DFT-r2SCAN run on (210) Au1 Sb1 surface (Fm-3m) finished: work function = 4.65 eV
DFT-r2SCAN run on (011) Ba2 Ga3 Sn1 surface (Fmmm) finished: work function = 2.71 eV
DFT-r2SCAN run on (310) Ir1 Zr4 surface (I4/m) finished: work function = 4.06 eV
DFT-r2SCAN run on (201) Co1 Fe1 Mn6 surface (P4/mmm) finished: work function = 4.63 eV